{"formula": "Sn2S3Se", "sg": "C2/m", "xc": "rev-vdW-DF2", "total-energy difference E − E(ordered P-1) [meV atom⁻¹]": -0.597}